Relaxed structures from a DFT study of C on Si's site next to O on C's site in SiC (F-43m); 3C polytype

They can include metastable forms, forms that only their symmetry keeps from distorting, and reference structures, such as a clean host or a free molecule. Many lattices were held, and may come from another functional. Learned potentials proposed many of the starting structures, and made any amorphous part.

A supercell with the defect (108 C, 1 O and 107 Si atoms, charge +1, net moment 1 μB), relaxed in HSE06:
216
Lattice="0 13.0701 0 -13.0701 0 0 0 0 13.0701" pbc="T T T"
Si -8.785 0.042 0.006
Si -6.534 2.183 0.005
Si -13.028 4.285 0.007
Si -8.663 4.407 0.023
Si -4.353 4.356 -0.001
Si -10.887 6.536 0.005
Si -6.522 6.548 0.001
Si -2.161 6.513 -0.001
Si -8.714 8.717 -0.001
Si -6.557 10.909 -0.001
C -11.897 1.173 0.895
C -7.667 1.132 1.085
C -3.27 1.089 1.085
C -5.446 3.271 1.092
C -1.091 3.26 1.081
C -11.937 5.403 1.086
C -3.263 5.441 1.088
C -7.608 5.462 1.11
C -9.799 7.624 1.092
C -5.44 7.63 1.093
C -1.075 7.608 1.086
C -11.981 9.8 1.085
C -7.629 9.807 1.088
C -3.265 9.805 1.086
C -9.81 11.979 1.081
C -5.462 11.995 1.086
C -1.084 11.986 1.076
O -9.605 3.465 1.286
Si -10.885 0.041 2.106
Si -13.029 2.185 2.106
Si -6.549 0.012 2.179
Si -2.171 0.003 2.164
Si -8.662 2.202 2.229
Si -4.353 2.178 2.177
Si -10.868 4.408 2.229
Si -6.509 4.37 2.191
Si -2.175 4.352 2.173
Si -13.058 6.521 2.179
Si -4.346 6.539 2.179
Si -8.7 6.561 2.191
Si -10.892 8.717 2.177
Si -6.531 8.724 2.179
Si -2.17 8.712 2.174
Si -13.067 10.899 2.164
Si -8.718 10.895 2.173
Si -4.358 10.9 2.174
C -9.806 1.132 3.224
C -1.051 1.097 3.223
C -11.938 3.264 3.224
C -11.973 12.019 3.223
C -5.45 1.095 3.263
C -7.608 3.29 3.284
C -3.263 3.267 3.263
C -1.082 5.439 3.26
C -9.781 5.463 3.284
C -5.433 5.454 3.275
C -11.975 7.619 3.263
C -7.616 7.637 3.275
C -3.259 7.627 3.266
C -9.803 9.807 3.262
C -5.443 9.811 3.266
C -1.082 9.807 3.258
C -7.631 11.988 3.26
C -3.263 11.988 3.258
Si -13.062 0.008 4.336
Si -8.712 0.012 4.342
Si -2.161 2.178 4.334
Si -13.058 4.358 4.342
Si -10.892 10.909 4.334
Si -2.176 10.894 4.348
Si -4.355 0.002 4.35
Si -10.886 2.184 4.357
Si -6.522 2.18 4.369
Si -8.7 4.37 4.382
Si -4.346 4.357 4.361
Si -10.89 6.548 4.369
Si -6.527 6.543 4.365
Si -2.172 6.534 4.355
Si -13.068 8.715 4.35
Si -8.713 8.724 4.361
Si -4.352 8.718 4.356
Si -6.536 10.898 4.355
C -11.976 1.094 5.433
C -7.628 1.095 5.44
C -3.261 1.092 5.432
C -9.799 3.271 5.445
C -1.075 3.265 5.429
C -11.975 5.442 5.44
C -3.259 5.445 5.447
C -5.441 7.629 5.45
C -1.083 7.622 5.443
C -11.978 9.809 5.432
C -7.625 9.811 5.447
C -3.264 9.806 5.443
C -9.805 11.995 5.429
C -5.448 11.987 5.443
C -1.084 11.986 5.43
C -5.44 3.272 5.451
C -7.616 5.454 5.458
C -9.798 7.63 5.451
Si -10.895 0.001 6.529
Si -6.54 0.002 6.536
Si -13.069 2.175 6.529
Si -8.714 2.178 6.538
Si -4.354 2.177 6.537
Si -10.892 4.356 6.538
Si -6.531 4.358 6.545
Si -2.171 4.353 6.533
Si -13.068 6.53 6.536
Si -8.712 6.539 6.545
Si -4.353 6.535 6.539
Si -10.893 8.716 6.537
Si -6.535 8.717 6.539
Si -2.178 8.711 6.533
Si -8.717 10.899 6.533
Si -4.359 10.892 6.532
Si -0.002 10.89 6.525
Si -2.18 13.068 6.525
C -9.807 1.089 7.621
C -5.459 1.092 7.631
C -1.093 1.086 7.613
C -11.981 3.263 7.621
C -7.629 3.267 7.628
C -3.265 3.265 7.626
C -9.803 5.441 7.628
C -5.443 5.445 7.632
C -1.082 5.437 7.628
C -11.978 7.611 7.631
C -7.625 7.627 7.632
C -3.264 7.622 7.627
C -9.805 9.805 7.626
C -5.448 9.806 7.627
C -1.088 9.798 7.62
C -11.984 11.977 7.613
C -7.632 11.988 7.628
C -3.272 11.982 7.62
Si -8.727 0.003 8.72
Si -10.901 2.169 8.706
Si -6.557 2.178 8.73
Si -2.181 2.168 8.71
Si -13.067 4.343 8.72
Si -8.718 4.352 8.716
Si -4.358 4.353 8.721
Si -10.892 6.513 8.73
Si -6.536 6.534 8.718
Si -2.176 6.528 8.715
Si -8.717 8.712 8.721
Si -4.359 8.711 8.713
Si -0.002 8.703 8.712
Si -10.902 10.889 8.71
Si -6.542 10.894 8.715
Si -2.185 10.885 8.706
Si -4.367 13.068 8.712
Si -0.012 13.058 8.696
C -11.996 1.073 9.781
C -7.668 1.097 9.84
C -3.278 1.086 9.798
C -9.81 3.26 9.801
C -5.462 3.265 9.816
C -1.085 3.255 9.807
C -11.973 5.402 9.84
C -7.631 5.439 9.809
C -3.263 5.438 9.809
C -9.805 7.608 9.816
C -5.448 7.622 9.808
C -1.083 7.609 9.808
C -11.984 9.792 9.798
C -7.632 9.807 9.809
C -3.272 9.798 9.803
C -9.815 11.986 9.807
C -5.461 11.987 9.808
C -1.097 11.973 9.794
Si -6.555 0.008 10.9
Si -0.012 2.134 10.879
Si -8.784 2.185 10.933
Si -4.362 2.175 10.893
Si -10.885 4.285 10.933
Si -2.171 4.343 10.894
Si -6.549 4.358 10.903
Si -13.062 6.515 10.9
Si -8.712 6.521 10.903
Si -4.355 6.53 10.893
Si -10.895 8.708 10.893
Si -6.54 8.715 10.893
Si -2.18 8.703 10.89
Si -8.727 10.899 10.894
Si -4.367 10.89 10.89
Si -0.012 10.875 10.879
Si -10.936 13.058 10.879
Si -2.195 13.058 10.879
C -5.458 1.094 11.985
C -1.11 1.074 11.965
C -7.667 3.264 12.024
C -3.27 3.263 11.98
C -9.806 5.403 12.024
C -5.451 5.442 11.986
C -1.051 5.402 11.988
C -11.976 7.612 11.985
C -7.628 7.619 11.986
C -3.261 7.611 11.984
C -9.806 9.8 11.98
C -5.459 9.809 11.984
C -1.093 9.792 11.977
C -11.996 11.96 11.965
C -7.668 12.019 11.988
C -3.278 11.977 11.977
C -9.996 1.172 12.064
C -11.897 3.074 12.064
C -11.204 1.866 12.757
Si -0.012 13.058 13.025
Si -4.363 0.001 13.067
Si -2.186 2.17 13.061
Si -13.069 8.708 13.067
Si -4.354 8.716 13.068
Si -10.9 10.884 13.061
Si -2.181 10.889 13.06
